* orthorhombic NiO2 in Pnnm, #58: r2SCAN+rVV10 density 5.94 g/cm³, cohesive energy 4.39 eV/atom, states at Fermi level 0.20 per eV per atom
* hexagonal CaHgSn in P6_3mc, #186: r2SCAN+rVV10 density 7.70 g/cm³, energy above competing phases -49 meV/atom, cohesive energy 2.77 eV/atom, states at Fermi level 0.11 per eV per atom
* orthorhombic TaVP in Pnma, #62: r²SCAN density 10.55 g/cm³, energy above competing phases -54 meV/atom, cohesive energy 6.25 eV/atom, states at Fermi level 0.57 per eV per atom
* rhombohedral Ho3O4Cl in R-3m, #166: r2SCAN+D4 density 8.11 g/cm³
* orthorhombic Ga2O3 in Cmc2_1, #36: r²SCAN density 6.13 g/cm³, energy above competing phases 31 meV/atom, cohesive energy 4.90 eV/atom [measured: Ga2O3 (C2/m): cohesive energy 4.94 eV per atom (heats of formation); Ga2O3 (α, R-3c): density 6480 kg/m³, or 6.48 g/cm³]
* tetragonal In4Sn in P-42_1c, #114: r2SCAN+rVV10 density 7.13 g/cm³, cohesive energy 2.76 eV/atom, states at Fermi level 0.478 per eV per atom
* orthorhombic YCuGe2 in Cmcm, #63: r²SCAN density 6.73 g/cm³, energy above competing phases 45 meV/atom, cohesive energy 4.50 eV/atom, states at Fermi level 0.21 per eV per atom
* tetragonal LiTlCl4 in I-4, #82: r2SCAN+rVV10 density 3.69 g/cm³, energy above competing phases 51 meV/atom, cohesive energy 2.82 eV/atom
* RbGeCl3 in P21/m: rev-vdW-DF2 density 2.89 g/cm³, energy above competing phases -68 meV/atom
* Cu3VO4 in I-42m: r²SCAN density 5.53 g/cm³, cohesive energy 4.81 eV/atom
* Ti4C3N in Cmmm: r²SCAN density 5.04 g/cm³, energy above competing phases 0 meV/atom, cohesive energy 7.05 eV/atom, states at Fermi level 0.21 per eV per atom
* monoclinic YCBr in C2/m, #12: r2SCAN+rVV10 density 4.67 g/cm³, energy above competing phases -9 meV/atom, cohesive energy 5.82 eV/atom, states at Fermi level 0.24 per eV per atom
* Lu2Au2Sn in P4/mbm: r²SCAN density 12.85 g/cm³, energy above competing phases 41 meV/atom, cohesive energy 4.58 eV/atom, states at Fermi level 0.31 per eV per atom
* ScTe in Fm-3m: r²SCAN density 5.62 g/cm³, energy above competing phases 78 meV/atom, cohesive energy 4.41 eV/atom, states at Fermi level 0.75 per eV per atom [measured: ScTe (hexagonal, P63/mmc): density 5.65 g/cm³ (298 K)]
* tetragonal YSeS in P4/nmm, #129: GGA-PBE density 5.16 g/cm³, energy above competing phases 52 meV/atom, cohesive energy 4.95 eV/atom, states at Fermi level 0.15 per eV per atom
* orthorhombic ZrCoC2 in Amm2, #38: r²SCAN density 6.80 g/cm³, cohesive energy 6.70 eV/atom, states at Fermi level 0.633 per eV per atom
* orthorhombic LuS3 in Cmcm, #63: r2SCAN+rVV10 density 6.02 g/cm³, energy above competing phases 153 meV/atom, cohesive energy 4.76 eV/atom, states at Fermi level 0.15 per eV per atom
* orthorhombic GeB4O7 in Pmn2_1, #31: r²SCAN density 3.81 g/cm³, energy above competing phases 33 meV/atom, cohesive energy 6.36 eV/atom
* ScZrTcZn in F-43m: r²SCAN density 6.99 g/cm³, energy above competing phases 65 meV/atom, cohesive energy 4.71 eV/atom, states at Fermi level 0.59 per eV per atom
* tetragonal Ti2Cu in I4/mcm, #140: r²SCAN density 5.68 g/cm³, energy above competing phases 104 meV/atom, cohesive energy 4.43 eV/atom, states at Fermi level 0.95 per eV per atom
* BaOs4P4H in Amm2, no spin: r²SCAN density 8.35 g/cm³, cohesive energy 5.49 eV/atom, states at Fermi level 0.377 per eV per atom
* orthorhombic Ba2AgAu in Amm2, #38: r²SCAN density 6.89 g/cm³, energy above competing phases 6 meV/atom, cohesive energy 3.12 eV/atom, states at Fermi level 0.73 per eV per atom
* monoclinic Cs3H(SH)2 in C2/m, #12: r²SCAN density 3.50 g/cm³, energy above competing phases 72 meV/atom, cohesive energy 2.61 eV/atom
* TlTi2(PO4)3 in R-3c: r2SCAN+rVV10 density 4.13 g/cm³, energy above competing phases -18 meV/atom, cohesive energy 5.86 eV/atom
* cubic MgZr in Pm-3m, #221: r²SCAN density 4.40 g/cm³, cohesive energy 3.62 eV/atom, states at Fermi level 0.485 per eV per atom
* orthorhombic CaPdCu2Zn2 in Amm2, #38: r²SCAN density 6.90 g/cm³, energy above competing phases 9 meV/atom, cohesive energy 3.19 eV/atom, states at Fermi level 0.38 per eV per atom
* orthorhombic KCuP3 in Cmmm, #65: r²SCAN density 2.45 g/cm³, energy above competing phases 152 meV/atom, cohesive energy 3.22 eV/atom, states at Fermi level 0.07 per eV per atom
* InTaS2 in P-6m2: r2SCAN+rVV10 density 7.29 g/cm³, energy above competing phases -42 meV/atom, cohesive energy 5.31 eV/atom, states at Fermi level 0.33 per eV per atom
* rhombohedral Ta2TeSe in R3m, #160: optB86b-vdW density 10.43 g/cm³, states at Fermi level 0.339 per eV per atom
* orthorhombic Y3Si2C2 in Cmmm, #65: r²SCAN density 4.39 g/cm³, cohesive energy 5.90 eV/atom, states at Fermi level 0.504 per eV per atom
* tetragonal NaPdN in P4/mmm, #123: r2SCAN+rVV10 density 5.12 g/cm³, cohesive energy 3.28 eV/atom, states at Fermi level 0.374 per eV per atom
* W2MoPt in P21/m: r²SCAN density 17.54 g/cm³, energy above competing phases 50 meV/atom, cohesive energy 6.94 eV/atom, states at Fermi level 0.53 per eV per atom